Calculated properties

| formula | case | method | Bader net atomic charge of the reacting Ru at the saddle point [e] | Bader net atomic charge of the reacting C at the saddle point [e] | Bader net atomic charge of the reacting H at the saddle point [e] |
|---|---|---|---|---|---|
| ruthenium (0001) surface with an ordered (2×2) oxygen adlayer in hcp hollows at 1/4 monolayer coverage | reaction Ru(tmm)(CO)3 → C7H5O3Ru* + H* (by C-H scission, on the surface's metal atoms; Ru(tmm)(CO)3 = tricarbonyl(trimethylenemethane)ruthenium), 1.01 nm² cell | r2SCAN+rVV10 | 0.19 | -0.22 | -0.08 |